formula, space group, system, theory, result
Ti2AlC, P63/mmc, Re migration by the interstitial mechanism, r2SCAN meta-GGA, magnetic moment of the rhenium atom in the minimum-energy configuration 0 Bohr magnetons; defect relaxation volume in the ground state 10.0 Å^3; d_min(Re-Al) in the lowest-energy configuration 2.40 Å; d_min(Re-Ti) in the lowest-energy configuration 2.63 Å
hexagonal V2AlC, P63/mmc, "rhenium diffusion via vacancies, on the Al sublattice, in a pair with one Al vacancy", r2SCAN meta-GGA, magnetic moment of the rhenium atom in the minimum-energy configuration 0 Bohr magnetons; defect relaxation volume in the ground state -2.2 Å^3; d_min(Re-V) in the lowest-energy configuration 2.67 Å; d_min(Re-Al) in the lowest-energy configuration 2.78 Å
trigonal Ni2Al3, P-3m1, "rhenium diffusion via vacancies, on the Ni sublattice, in a pair with one Ni vacancy", r2SCAN meta-GGA, m_Re at the TS 0 Bohr magnetons; defect relaxation volume in the saddle-point configuration 3.4 Å^3; closest Re-Al contact in the saddle-point configuration 2.40 Å; closest Re-Ni contact in the saddle-point configuration 2.87 Å